{"formula": "InSbSeTe2", "case": "two-dimensional crystal, in the BiSbSeTe2 lattice", "xc": "PBEsol", "calculated energy gap [eV]": 0.5}